Calculated properties

compound  space group  experiment  method  shear modulus [GPa]  Young's modulus (Y) [GPa]
ZnSiAs2  P-4m2  -  r2SCAN+rVV10  48  119
CaZr(BO3)2  R-3  -  DFT (r2SCAN)  59  152
CuPdSbS3  P212121  -  r2SCAN+rVV10  25  66
Ti5FeCo6  Immm  -  DFT (r2SCAN)  95  239
Li2ZnSnSe4  Pc  -  DFT (r2SCAN)  16  42
NaBa3Ti5Ta3O21  Cmc21  -  DFT (LDA)  78  201
Dy3CS2  Immm  -  DFT (r2SCAN)  76  185
Ru5Rh3  Pmm2  -  r2SCAN+rVV10  168  430
LaHS  P63/mmc  -  DFT (r2SCAN)  56  136
Ho4AsS3  Pm-3m  -  DFT (r2SCAN)  58  147
CaMg14NiO16  Pmmm  -  r2SCAN+U  125  299
Sc4AsS3  Cmmm  -  DFT (r2SCAN)  62  154
Ba3ZnAl4  P63mc  -  DFT (r2SCAN)  17  44
TiAl2  Cmmm  -  DFT (r2SCAN)  90  215
Ru2TcGa  Fm-3m  -  DFT (r2SCAN)  120  311
Hf2SnSb3  P21/m  -  r2SCAN+rVV10  61  152
Cu2ZnSiSeS3  Cm  -  r2SCAN+rVV10  36  95
Mg2Al4Si5O18  Cccm  shear modulus = 45 GPa (cordierite, ceramic), Young's modulus = 132 GPa (cordierite)  DFT (r2SCAN)  54  144
V5AlC2  Immm  -  DFT (r2SCAN)  106  274
Pr2Co15Ga2  R-3m  -  DFT (r2SCAN)  49  132
MnPd2  Pnma  -  DFT (r2SCAN)  61  161
Na2Pt4Sb3  Cmce  -  DFT (r2SCAN)  29  80
half-Heusler ZrPdSn  -  -  DFT (r2SCAN)  62  160
LaCuOS  P4/nmm  -  DFT (r2SCAN)  43  112
Ca3HgO4  Pmmn  -  r2SCAN+rVV10  26  71
As2SeS2  P21/c  -  r2SCAN+rVV10  15  37
C15 ZrCo2  Fd-3m  -  DFT (r2SCAN)  76  199
KTlGeSe3  C2/m  -  r2SCAN+rVV10  7  18
TcCoSi4  I4/mcm  -  DFT (r2SCAN)  83  218
CaTa2Ru3  P-3m1  -  DFT (r2SCAN)  93  238
RbNb4O5F  P4/mmm  -  DFT (r2SCAN)  100  248
TaNb4Ge3  I4/mcm  -  DFT (r2SCAN)  104  264